First-principles data

MACE-MPA-0 (machine-learned potential) gives tetragonal HgCu4O5 (I4/m) a frequency of the lowest Γ-point optical mode (negative values denote imaginary frequencies) of -117.0 cm-1.

LDA gives CaMg2NP (P4/mmm) a calculated E_g (direct) of 0.164 eV.